Calculated properties

When a (110)-oriented CuPd₂Mg surface (space group Fm3̄m, #225) (10.7 Å slab) is calculated with DFT (LDA), the E_vac − EF is 4.62 eV.

We ran hybrid DFT (HSE06) on a (101̄0)-oriented Hf₃C₂N surface (space group P3̄m1, #164) (11.2 Å slab) and found that its E_vac − EF is 4.53 eV.